Calculated properties

Task: estimate the HSE06-D3(BJ)//r2SCAN+rVV10 with a CCSD(T) cluster correction result for the etch step (*O)2SiF2 + H(g) → (*O)SiF2• + *OH (H• breaking the Si-O back bond, from the O side; once the site has reacted with 1 HF) on OH-terminated amorphous SiO2 (4.1 OH nm⁻²) (site with one Si having initial d(Si–F) = 1.57, 1.58 Å and d(Si–O) = 1.60, 1.61 Å, breaking the 1.61 Å bond, cell area 1.45 nm²) (remark: not checked against measurements; one patch of a glass that a learned potential made; one site of one small amorphous model; the surface is metastable, as it has a lower form).
Answer: E_ads of the reactant (negative if bound) -0.02 eV

Task: estimate the RPBE//r2SCAN+rVV10 result for the etch step (*Si)2(*SiH)SiH + HCl(g) → (*Si)2SiHCl + *SiH2 (HCl breaking the Si-Si dimer bond; doped with P; P in place of a subsurface Si, two bonds from the site) on silicon (100) surface in the 2×1 reconstruction with one hydrogen atom at each end of every dimer (periodic slab with a lateral area of 1.18 nm²) (remark: not checked against measurements; a state is metallic, and so sensitive to the k-mesh).
Answer: E_ads of the reactant (negative if bound) 0.15 eV